{"compound": "monoclinic HfO2", "space_group": "P21/c", "system": "In on Hf's site next to Sn on Hf's site", "method": "r2SCAN", "metastable ε(-/2-) − Ev [eV]": 4.19, "metastable ε(2-/3-) − Ev [eV]": 3.73}